Computed values

We ran PET-OMat-S (machine-learned potential) on orthorhombic Al4PAs3 in No. 38 and found that its atomic volume is 22.8 Å³ per atom.

We ran DFT (PBE) on Al3B3N5Sb in Amm2 and found that its atomic volume is 13.9 Å³ per atom.